{"compound": "inverse spinel NiFe2O4", "space_group": "Imma", "system": "transition: Curie", "experiment": "NiFe2O4 (Fd-3m): Curie temperature 858 K (ferrimagnetic)", "method": "r²SCAN linear response, Monte Carlo", "Curie temperature from linear response [K]": 874}
{"compound": "Li2Al", "space_group": "Cmcm", "method": "PBE", "mean atomic volume [A^3/atom]": 16.4}
{"compound": "Ag₂Y₂MgTe₅", "space_group": "R3m, No. 160", "method": "r²SCAN+rVV10", "net magnetization [Bohr magnetons per atom]": 0.00}
{"compound": "MnHg₂Tl₂", "space_group": "C2/m, No. 12", "method": "r²SCAN", "net magnetization [Bohr magnetons per atom]": 0.00}
{"compound": "KBiPd2O4", "space_group": "P4/mmm", "method": "r²SCAN+rVV10", "mean atomic volume [A^3/atom]": 14.1}
{"compound": "NiMnCl4", "space_group": "P21212", "method": "r²SCAN+U+rVV10", "formation energy [eV atom⁻¹]": -1.29}
{"compound": "CsNi(SeH)Se", "space_group": "P2₁/m, No. 11", "method": "r²SCAN+rVV10", "formation energy [eV atom⁻¹]": -0.58}
{"compound": "vacancy-ordered double perovskite Cs2SnBr6", "space_group": "Fm-3m", "method": "HSEsol", "calculated VBM–CBM gap [eV]": 2.52}